Simulation summary

Task: estimate the r2SCAN+rVV10 result for a HfSe₂(0001) (P3̄m1)/BaTe₂(112) (I4/mcm) stack.
Answer: work of separation 0.35 J/m^2, shortest nearest-neighbour distance across the interface 3.34 angstrom and interface dipole 0.89 eV

Q: What does r2SCAN+rVV10 with HSE06 band edges give for C2/m Al2O3(100) on P21/c Ba2TiO4(010)?
A: The valence band offset of Al₂O₃ with respect to Ba₂TiO₄ is -1.44 eV and the conduction band offset of Al₂O₃ with respect to Ba₂TiO₄ is -0.56 eV.